DFT results

| crystal | system | functional | remark | result |
|---|---|---|---|---|
| interstitial O in amorphous In-Ga-Zn oxide (In:Ga:Zn = 2:3:1) | at a site where it rests at charge 0 as a peroxide ion, with O bonded to Ga at 1.91 Å, In at 2.13 Å, and O bonded to Zn at 2.05 Å, In at 2.25 Å, In at 2.62 Å | HSE | a learned potential made the glass; not checked against measurements, and a related check on crystals missed; a single hole may be bound too weakly; one site in one model | effective U of the defect -0.66 eV |
| interstitial molecular O2 in amorphous indium gallium oxide (In:Ga = 3:1) | site by a void, relaxed structure for q = 0: triplet O2, zero metal coordination on each O | HSE06 (relaxed in HSE06) | a learned potential made the glass; not checked against measurements, and a related check on crystals missed; one site in one model | effective U of the defect 0.49 eV |
| a C vacancy near the interface of SiO2 on 4H-SiC(1-100) | 5.6 Å into the 4H-SiC from interface 1, at a site bonded to 4 Si | TASK | one site in one model; the same calculation in HSE06 missed its lab check | effective Hubbard correlation energy U of the defect at charge +1 0.16 eV; effective Hubbard correlation energy U of the defect at charge 0 0.99 eV |
| interstitial H near the interface of SiO2 on Si(111) | 0.1 Å into the amorphous SiO2 from interface 2, bonded to 2 Si at charge +1, bonded to 1 Si at charge -1 | TASK | one site in one model; the same calculation in HSE06 missed its lab check | effective Hubbard correlation energy U of the defect at charge 0 -0.10 eV |
| amorphous In2O3 containing an O_i defect | at a site where it rests at charge 0 as a peroxide ion, with O bonded to In at 2.24 Å, In at 2.37 Å, In at 2.47 Å, and O bonded to In at 2.28 Å, In at 2.29 Å, In at 2.31 Å | HSE | a learned potential made the glass; not checked against measurements, and a related check on crystals missed; a single hole may be bound too weakly; one site in one model | effective U of the defect -0.63 eV |
| N_O in low-density a-InGaZnO4 (5.53 g/cm³) | where the removed O had bonds to Zn (1.82 Å), Ga (1.90 Å) and In (2.21 and 2.49 Å) | HISS | a learned potential made the glass; not checked against measurements, and a related check on crystals missed; a single hole may be bound too weakly; one site in one model | effective U of the defect 1.23 eV |
| interstitial molecular O2 in amorphous indium zinc oxide (In:Zn = 5:1) | site next to a void, relaxing at q = 0 to triplet O2 with one O–In bond of 2.46 Å and no metal bond on the other O | HSE | a learned potential made the glass; not checked against measurements, and a related check on crystals missed; one site in one model | effective U of the defect 0.58 eV |
| O2 molecule at an interstitial site in amorphous InGaZnO with an In:Ga:Zn ratio of 3:2:1 | averaged over void-adjacent sites | DD-PBE0 | a learned potential made the glass; not checked against measurements, and a related check on crystals missed | effective U of the defect 0.27 eV |
| interstitial oxygen in amorphous indium gallium oxide (In:Ga = 2:1) | incorporated as peroxide when the defect charge is 0, one O forming bonds of 2.15 and 2.15 Å to In, the other of 1.93 Å to Ga and 2.30 Å to In | HSE06 (relaxed in HSE06) | a learned potential made the glass; not checked against measurements, and a related check on crystals missed; one site in one model | effective U of the defect -1.11 eV |
| interstitial molecular O2 in amorphous gallium zinc oxide (Ga:Zn = 1:2) | site by a void, relaxed structure for q = 0: triplet O2, zero metal coordination on each O | DD-PBE0 | a learned potential made the glass; not checked against measurements, and a related check on crystals missed; one site in one model; includes a lasting rearrangement of the glass | effective U of the defect -0.13 eV |
| a-In-Ga-Zn-O (In:Ga:Zn = 1:1:4) containing an O_i defect | at a site where it rests at charge 0 as a peroxide ion, with O bonded to Zn at 2.09 Å, Zn at 2.48 Å, In at 2.58 Å, and O bonded to Zn at 2.07 Å, In at 2.20 Å, In at 2.23 Å | r²SCAN | a learned potential made the glass; not checked against measurements, and a related check on crystals missed; a single hole may be bound too weakly; one site in one model | effective U of the defect 0.20 eV |
| interstitial H near the orthorhombic Hf0.5Zr0.5O2(100)/amorphous SiO2 interface | on the a-SiO2 side, 2.8 Å from interface 2, bonds: 1 O at charge +1, 1 Si and 1 Zr at charge -1 | HISS | one site in one model; its depth differs with its charge; the same calculation in HSE06 missed its lab check | effective Hubbard correlation energy U of the defect at charge 0 -2.68 eV |
| interstitial O in amorphous In-Ga oxide (In:Ga = 1:1) | at a site where it rests at charge 0 as a peroxide ion, with O bonded to Ga at 1.97 Å, In at 2.23 Å, In at 2.53 Å, and O bonded to Ga at 1.85 Å, In at 2.34 Å | HISS | a learned potential made the glass; not checked against measurements, and a related check on crystals missed; a single hole may be bound too weakly; one site in one model | effective U of the defect -2.02 eV |
| extra H atom at an interstitial site near the amorphous HfO2/amorphous SiO2 interface | site in a-SiO2 at 0.5 Å from interface no. 2, bound to 1 O in the +1 state and to 1 Si in the -1 state | TASK | one site in one model; the H stays a proton, with its electrons on the stack's own atoms; the same calculation in HSE06 missed its lab check | effective Hubbard correlation energy U of the defect at charge 0 -3.40 eV |
| O vacancy in the vicinity of the a-Al2O3/a-HfO2 interface | a-HfO2 side, 5.2 Å from interface 2, site with 4 Hf nearest neighbors | TASK | one site in one model; the same calculation in HSE06 missed its lab check | effective Hubbard correlation energy U of the defect at charge 0 1.05 eV; effective Hubbard correlation energy U of the defect at charge -1 0.49 eV |
| substitutional nitrogen impurity (N_O) in amorphous In-Ga-Zn-O of composition In:Ga:Zn = 3:1:2 | where the removed O had bonds to Ga (1.88 Å), Zn (2.01 Å) and In (2.10 and 2.16 Å) | DD-PBE0 | a learned potential made the glass; not checked against measurements, and a related check on crystals missed; a single hole may be bound too weakly; one site in one model; may include the glass's own relaxation | effective U of the defect -1.42 eV |